According to GGA-PBE, beta′-AgZn [Pm-3m] (-2.25% biaxial strain in the (001) plane, other dimensions held) has a DOS within ~0.2 eV of E$_F$ of 0.239 states/eV per atom, an average Fermi velocity of 14.77 10⁵ m/s and a mean biaxial stress (tension positive) of -4.745 GPa.
At the MACE-MPA-0 (machine-learned potential) level, tetragonal Ti$_2$LaLiO$_6$ [I$\bar{4}$2m] (remark: without LO-TO splitting) shows a highest-frequency Γ mode without LO–TO splitting of 808 cm⁻¹.
According to GGA-PBE, cubic SnCu$_2$O$_4$ [Fd$\bar{3}$m] has a volume of 12 A^3/atom.
At the GGA-PBE level, a sheet of SnSeTe (remark: doubtful) shows a work function φ of 5.3 eV.
According to GGA-PBE, tetragonal Zn$_6$VTi [P4/mmm] has an elastic stiffness constant C$_{33}$ of 146.8 GPa and an elastic stiffness constant C$_{44}$ of 79.92 GPa.
At the revPBE+D3(BJ) level, a sheet of GaS (gallium monosulfide) (uniaxially strained in-plane by -0.8%, normal to a shortest lattice vector) shows a strain energy E$_s$ of 0.497 meV/atom and a uniaxial membrane stress (negative in compression) of -0.642 N/m.
According to GGA-PBE, hexagonal ZnBC [P$\bar{6}$m2] has a DOS within ~0.2 eV of E$_F$ of 0.277 states/eV per atom.
According to DFT-LDA, AlBi2Br2Pd3 [I-4m2] has a formation enthalpy of -0.5 eV per atom.
At the PET-MAD-S 1.6 (machine-learned potential) level, orthorhombic WTa [Cmmm] shows a volume of 17 A^3/atom.
According to MACE-MPA-0 (machine-learned potential), beta-tin germanium [I4$_1$/amd] has a relative energy E$_{rel}$ (reference: P63/mmc structure) of 227.3 meV/atom.
At the GGA-PBEsol level, tetragonal MnPbCa$_2$O$_6$ [I4/m] shows a formation enthalpy of -2.0 eV per atom.
At the GGA-PBEsol level, CaH12O6I2 [P321] (on the lattice of CaH12O6Br2) shows an electron effective mass of 0.36 m_0.
According to r2SCAN meta-GGA, calcite-type gallium orthoborate [R$\bar{3}$c] (+2% equibiaxial strain in (10$\bar{1}$0)) (remark: doubtful) has a hole conductivity effective mass (directional harmonic mean) of 1.673 m_0.
At the GGA-PBEsol level, orthorhombic ordered Mg$_{0.75}$Zn$_{0.25}$O [Cmmm] shows a relative energy E$_{rel}$ (reference: R$\bar{3}$m structure) of -0.99 meV/atom.
At the GGA-PBEsol level, tetragonal RuTaN [P4/nmm] shows a lowest q = 0 optical phonon frequency ν$_{opt}$ (minus sign if imaginary) of 69.87 cm⁻¹.
According to GW (G0W0@PBE), anatase titania (P = 6 GPa) has a calculated direct band gap of 3.999 eV. In experiments on TiO2 (anatase, I41/amd) at ambient pressure, the smallest direct gap is 3.5 eV.